* iridium monosilicide (IrSi) (Pnma), interstitial H diffusion: RPBE on rescaled r2SCAN geometries (remark: not checked against measurements) activation barrier for 3D migration neglecting zero-point vibrational energy 0.40 eV, activation energy for three-dimensional migration including r2SCAN zero-point energy 0.44 eV
* RuAl (Pm-3m), O migration by the interstitial mechanism: r2SCAN+rVV10 on rescaled r2SCAN geometries (remark: not checked against measurements) activation barrier for 3D migration neglecting zero-point vibrational energy 1.79 eV, activation energy for three-dimensional migration including r2SCAN zero-point energy 1.76 eV
* trimolybdenum silicide (Mo3Si) (Pm-3n), interstitial O diffusion: PBEsol on rescaled r2SCAN geometries (remark: not checked against measurements) activation barrier for 3D migration neglecting zero-point vibrational energy 0.78 eV, activation energy for three-dimensional migration including r2SCAN zero-point energy 0.75 eV
* TaB2 (P6/mmm), H migration by the interstitial mechanism: r2SCAN (remark: not checked against measurements; the real crystal is probably full of vacancies, unlike this ideal one) activation barrier for 3D migration neglecting zero-point vibrational energy 1.17 eV, migration energy for three-dimensional diffusion including zero-point energy 1.16 eV
* Co (Fm-3m), F migration by the interstitial mechanism, ferromagnetic: RPBE (remark: not checked against measurements) activation barrier for 3D migration neglecting zero-point vibrational energy 0.54 eV, migration energy for three-dimensional diffusion including zero-point energy 0.51 eV
* rhodium (Rh) (Fm-3m), interstitial Br diffusion: PBEsol on rescaled r2SCAN geometries (remark: not checked against measurements; the small cell strains the interstitial, raising its energy; the small cell strains the saddle, raising its energy) activation barrier for 3D migration neglecting zero-point vibrational energy 1.43 eV, activation energy for three-dimensional migration including r2SCAN zero-point energy 1.42 eV
* AlOs (Pm-3m), interstitial Cl diffusion: PBEsol on rescaled r2SCAN geometries (remark: not checked against measurements; the small cell strains the saddle, raising its energy; the barrier differs much at the rougher settings that chose the path) activation barrier for 3D migration neglecting zero-point vibrational energy 1.00 eV, activation energy for three-dimensional migration including r2SCAN zero-point energy 0.99 eV
* dititanium nitride (Ti2N) (P4_2/mnm), interstitial O diffusion: r2SCAN+rVV10 on rescaled r2SCAN geometries (remark: not checked against measurements) activation barrier for 3D migration neglecting zero-point vibrational energy 3.08 eV, activation energy for three-dimensional migration including r2SCAN zero-point energy 3.07 eV
* Ti (P63/mmc), H migration by the interstitial mechanism: PBEsol on rescaled r2SCAN geometries (remark: the same calculation in r2SCAN missed its lab check on activation energies) activation barrier for 3D migration neglecting zero-point vibrational energy 0.55 eV, activation energy for three-dimensional migration including r2SCAN zero-point energy 0.57 eV
* tantalum (Ta) (Im-3m), interstitial Cl diffusion: RPBE on rescaled r2SCAN geometries (remark: not checked against measurements) activation barrier for 3D migration neglecting zero-point vibrational energy 0.95 eV, activation energy for three-dimensional migration including r2SCAN zero-point energy 0.94 eV
* Al3Ni2 (P-3m1), interstitial C diffusion: r2SCAN+rVV10 on rescaled r2SCAN geometries (remark: not checked against measurements) activation barrier for 3D migration neglecting zero-point vibrational energy 0.93 eV, activation energy for three-dimensional migration including r2SCAN zero-point energy 0.89 eV
* tungsten carbide (WC) (P-6m2), interstitial H diffusion: r2SCAN+rVV10 on rescaled r2SCAN geometries (remark: not checked against measurements) activation barrier for 3D migration neglecting zero-point vibrational energy 1.44 eV, activation energy for three-dimensional migration including r2SCAN zero-point energy 1.46 eV
* trinickel aluminide (Ni3Al) (Pm-3m), interstitial O diffusion: RPBE on rescaled r2SCAN geometries (remark: not checked against measurements; run without spin, though r2SCAN would give the crystal moments) activation barrier for 3D migration neglecting zero-point vibrational energy 0.71 eV, activation energy for three-dimensional migration including r2SCAN zero-point energy 0.71 eV
* Ta2N (P-31m), Cl migration by the interstitial mechanism, at rest Cl takes a site of N and pushes that atom out: r2SCAN (remark: not checked against measurements; the lowest interstitial has a host atom off its site, which may take a high barrier to reach; the small cell strains the saddle, raising its energy; reaching this path from the most stable site may cost more) activation barrier for 3D migration neglecting zero-point vibrational energy 1.95 eV, migration energy for three-dimensional diffusion including zero-point energy 1.95 eV
* aluminum (Al) (Fm-3m), interstitial B diffusion: r2SCAN+rVV10 on rescaled r2SCAN geometries (remark: the same calculation in r2SCAN missed its lab check on diffusivities) activation barrier for 3D migration neglecting zero-point vibrational energy 1.06 eV, activation energy for three-dimensional migration including r2SCAN zero-point energy 1.03 eV
* copper (Cu) (Fm-3m), interstitial N diffusion: r2SCAN (remark: this method missed its lab check on diffusivities) activation barrier for 3D migration neglecting zero-point vibrational energy 1.07 eV, migration energy for three-dimensional diffusion including zero-point energy 1.05 eV
* palladium (Pd) (Fm-3m), interstitial Cl diffusion: r2SCAN (remark: not checked against measurements; run without spin, though r2SCAN would give the crystal moments) activation barrier for 3D migration neglecting zero-point vibrational energy 0.37 eV, migration energy for three-dimensional diffusion including zero-point energy 0.36 eV
* scandium trialuminide (Al3Sc) (Pm-3m), interstitial C diffusion: r2SCAN (remark: not checked against measurements) activation barrier for 3D migration neglecting zero-point vibrational energy 1.96 eV, migration energy for three-dimensional diffusion including zero-point energy 1.93 eV
* IrAl (Pm-3m), F migration by the interstitial mechanism: r2SCAN (remark: not checked against measurements; the real crystal is probably full of vacancies, unlike this ideal one) activation barrier for 3D migration neglecting zero-point vibrational energy 0.47 eV, migration energy for three-dimensional diffusion including zero-point energy 0.46 eV
* cobalt aluminide (CoAl) (Pm-3m), interstitial F diffusion: RPBE on rescaled r2SCAN geometries (remark: not checked against measurements; run without spin, though r2SCAN would give the crystal moments) activation barrier for 3D migration neglecting zero-point vibrational energy 0.13 eV, activation energy for three-dimensional migration including r2SCAN zero-point energy 0.11 eV
* hafnium nitride (HfN) (Fm-3m), interstitial F diffusion: r2SCAN+rVV10 on rescaled r2SCAN geometries (remark: not checked against measurements) activation barrier for 3D migration neglecting zero-point vibrational energy 1.94 eV, activation energy for three-dimensional migration including r2SCAN zero-point energy 1.91 eV
* Fe (Im-3m), C migration by the interstitial mechanism, ferromagnetic: r2SCAN on rescaled RPBE geometries (remark: the same calculation in RPBE missed its lab check on diffusivities; this functional tends to overestimate metals' moments) activation barrier for 3D migration neglecting zero-point vibrational energy 1.01 eV, 3D diffusion barrier with RPBE zero-point correction 0.98 eV
* purple plague (AuAl2) (Fm-3m), interstitial C diffusion: r2SCAN+rVV10 on rescaled r2SCAN geometries (remark: not checked against measurements) activation barrier for 3D migration neglecting zero-point vibrational energy 0.94 eV, activation energy for three-dimensional migration including r2SCAN zero-point energy 0.88 eV
* Nb2N (P-31m), H migration by the interstitial mechanism: r2SCAN+rVV10 on rescaled r2SCAN geometries (remark: not checked against measurements; reaching this path from the most stable site may cost more) activation barrier for 3D migration neglecting zero-point vibrational energy 0.97 eV, activation energy for three-dimensional migration including r2SCAN zero-point energy 1.04 eV